First-principles data

HSEsol predicts that Ga4Se3S (space group No. 156) ((0001) in-plane biaxial strain of +2%) has a calculated direct gap Eg,dir of 1.196 eV.
DFT-PBEsol predicts that hexagonal perovskite rubidium nickel chloride has a lowest optical-branch frequency at the BZ center (negative for an imaginary mode) of 42.26 cm⁻¹.